Crystal, Space group, Case, Functional, Work function [eV]
ZrNi₂Si (zirconium nickel silicide), -, "(101̄0)-oriented slab, slab thickness of about 10 Å, indexed in the ordered cell, Ni atoms nearest the surface replaced with Ru", HSE06, 3.9
RuNi5, Pmmn, "(010) surface, 7.5 Å film", HSE06, 4.3
TaNbNi, Fddd, "(100) surface, 6.3 Å film", SG4, 4.3
BaAu2AgGa, I-4m2, "(100) surface, 8.9 Å film", PBEsol, 3.6